Simulation summary

## Fe3VSb2(PO4)6 (space group P1)
r2SCAN+U results
net magnetization: 0.08 Bohr magnetons per atom

## NaHg2F8 (space group C2/m)
r2SCAN+rVV10 results
net magnetization: 0.00 Bohr magnetons per atom

## Sc6Ga2Sn (space group Immm)
DFT (r2SCAN) results
net magnetization: 0.19 Bohr magnetons per atom

## Sr2MnUO6 (space group P21/c)
r2SCAN+U results
net magnetization: 0.50 Bohr magnetons per atom